- As substituting for Si at the coincidence interface of Si-terminated CoSi2(111) with N-terminated wurtzite AlN(000-1), one solute atom per 1.10 nm², matched at 9:13 surface cells, rotated by 13.9°, AlN strained by 0.7% and 0.7%: DFT-PBEsol (remark: not checked against measurements; an idealized interface, with no sites tried inside the AlN) lowest segregation energy, referenced to a substitutional site in bulk CoSi₂ (negative values favour segregation) -0.47 eV